Calculated properties

Task: estimate the HSE06 (partly with r²SCAN force constants) + T-matrix and Boltzmann transport result for substitutional As on the N site (AsN) in wurtzite aluminum nitride (q = +2, S = 2/2, n_def = 1×10²⁰ cm⁻³, without phonon–carrier scattering, orientational average) (remark: the same calculation in r2SCAN missed its lab check on dopants that give free carriers; leaves out scattering by the defect's spin or reorientation; rough, as its electronic state depends on the k-points).
Answer: lattice thermal conductivity κ_L at 300 K in the mass-only approximation for defect scattering 165 W m⁻¹ K⁻¹

Q: What does DFT-r2SCAN give for a Ga atom (bonded to 4 O; 3.30 Å from the defect) (the higher in shift of 2 such) at an O vacancy (charge +2; the missing O was bonded to 4 Ga; nearest metals Ga at 2.1 Å, Ga at 2.1 Å, Ga at 2.1 Å, Ga at 2.2 Å and Ga at 3.3 Å) in amorphous In-Ga oxide (In:Ga = 1:2) (remark: not checked against measurements; a learned potential made the glass; without the cell's charged background, about 0.2 eV higher per unit of positive charge; with the core hole its sign may differ)?
A: The initial-state Ga 1s binding energy relative to the average for gallium in the defect-free film is 0.19 eV and the initial-state Ga 1s core-level binding energy shift relative to the same atom in the defect-free structure is 0.04 eV.

Q: What does optB88-vdW//rev-vdW-DF2 give for the reaction CH2OH* → CHOH* + H* on Mo/N-terminated β-Mo2N(001) (remark: the same calculation in rev-vdW-DF2 missed its lab check; the program warned about an electronic state)?
A: The forward barrier E_a,fwd, referenced to the adsorbed reactant is 0.77 eV.

Task: estimate the CCSD(T) with measured sublimation enthalpies and rev-vdW-DF2's formation energy of the solid result for the reaction IrH(PF3)4(g) + SiH4(g) → IrSi(s) + 4 PF3(g) + 5/2 H2(g).
Answer: reaction enthalpy at 298 K 0.96 eV

Task: estimate the ωB97M-V/SMD//B3LYP-D4 result for the aqueous cleavage of the Si-O bond of Si(NH2)2(OH)-OSiH3 (a cluster model of silicon oxynitride) by HF with H3O⁺ (3 further explicit waters, etchant at 1 mol/L, its parts already together, associative path) (remark: this method missed its lab check).
Answer: electronic energy of the adduct (third intermediate) referenced to the infinitely separated reactants -194.5 kJ/mol, electronic energy of the fourth transition state relative to the separated reactants (2 H transfers) -171.9 kJ/mol, ΔE_el for separated reactants → Int4 (adduct) -179.5 kJ/mol, electronic energy of the fifth transition state relative to the separated reactants (H transfer) -167.3 kJ/mol, relative electronic energy of adduct IM5 (separated reactants as zero) -170.2 kJ/mol and electronic energy of the sixth transition state relative to the separated reactants (Si-O breaks) -161.0 kJ/mol

Q: What does PBEsol + transition-state theory with r²SCAN vibrations give for a surface Si vacancy on Si/Ti-terminated TiSi(001) (FeB structure) (most stable bulk-truncated termination) (remark: the same calculation in r2SCAN missed its lab check on pure metals' adatoms; this ideal face wouldn't be stable in equilibrium)?
A: The log10 D of the defect itself, not weighted by its concentration, in cm²/s at 300 °C across [010] is -23.6, the decimal logarithm of the thickness-weighted surface mass diffusivity δD in cm³/s at 100 °C, across [010], in the stoichiometric crystal is -63.6, the decimal logarithm of the thickness-weighted surface mass diffusivity δD in cm³/s at 300 °C, across [010], in the stoichiometric crystal is -44.0 and the decimal logarithm of the thickness-weighted surface mass diffusivity δD in cm³/s at 400 °C, across [010], in the stoichiometric crystal is -38.6.

Task: estimate the r²SCAN+rVV10//rev-vdW-DF2 result for the elementary step *EtCp → *cyclo[C(CHCH3)CHCHCHCH] + *H over Mo(110) (remark: the same calculation in rev-vdW-DF2 missed its lab check).
Answer: forward barrier E_a,fwd, referenced to the adsorbed reactant 0.10 eV

Q: What does r²SCAN ΔSCF on r²SCAN+rVV10 geometries give for a Cl atom (in Cl2H2NZr; bonded to Zr; one of 2 alike) of the adsorbed product of the step O-ZrCl3* + NH3 → O-ZrCl2(NH2)* + HCl (earlier: ZrCl4 binds at O-H and loses Cl as HCl) on α-cristobalite SiO2(101) with 4.9 single silanols per nm² (coverage 0.61 per nm²) (remark: not checked against measurements; the product may have lower forms)?
A: The Cl 2p3/2 binding energy shift relative to Cl bonded to Zr in gas-phase ZrCl4 is -1.31 eV, the initial-state component of the Cl 2p3/2 binding energy shift with respect to Cl bound to Zr in gaseous ZrCl4 is -0.80 eV and the final-state contribution to the Cl 2p3/2 core-level shift relative to Cl bonded to Zr in gas-phase ZrCl4 is -0.51 eV.

Task: estimate the RPBE result for an isolated Cu adatom on Cu(100) with 0.25 ML of Sn substituted into the surface layer (remark: not checked against measurements; the adatom is partly embedded, or the surface buckles under it; probably depends on the cell's size; the added element's arrangement is assumed).
Answer: adatom–substrate atom exchange barrier 0.370 eV

Q: What does a mean-field microkinetic model on r²SCAN+rVV10//rev-vdW-DF2 (worse than guessing on published processes) give for CoSi growth by thermal ALD from cobalt acetylacetonate, Co(acac)3, followed by Si3H8 on a CoSi(100) surface terminated by both Co and Si (doses: 10 Pa for 2 s then 100 Pa for 10 s, with 5 s purges, acac: acetylacetonate) (remark: this model missed its lab check; the model has no sink for the precursor's carbon, so any that stays limits growth; the slab's lower magnetic state isn't used; no growth of CoSi, with solid SiC favoured; that may be false, as this functional puts deposition too far uphill)?
A: The net areal density of Co atoms added per cycle at 400 °C is 0.00 atoms/nm² and the net areal density of Si atoms added per cycle at 400 °C is 0.00 atoms/nm².

Task: estimate the ωB97M-V/C-PCM//B3LYP-D4 result for the rupture of the silicon–silicon bond in a SiH2(SiH3)-SiH3 cluster representing silicon by HO2⁻ in aqueous medium without loss of the oxygen–oxygen bond (explicit solvation by 3 further H2O, 1 mol dm⁻³ etchant, by an associative mechanism) (remark: this method missed its lab check; the change with temperature is unreliable; rough, as its top isn't a saddle).
Answer: base-10 logarithm of the per-bond Eyring rate in s⁻¹ at 80 °C and an etchant concentration of 1 mol L⁻¹ 3.5

Q: What does ωB97M-V//ωB97X-D3(BJ) give for the unimolecular decomposition of MnI3(g) to MnI2(g) and I(g) (remark: not checked against measurements; spin-contaminated)?
A: The BDE(0 K) is 0.72 eV.